At the r2SCAN level, Co3RuB5 in Cmcm, #63 shows a density of 7.71 g/cm³, an energy above competing phases of 157 meV/atom, a cohesive energy of 5.85 eV/atom and a states at Fermi level of 0.41 per eV per atom.